Simulation summary

[PBEsol] Lu2CoRu5B4 (Cmmm): average distance between Ru and its 4 nearest neighbours = 2.156 Å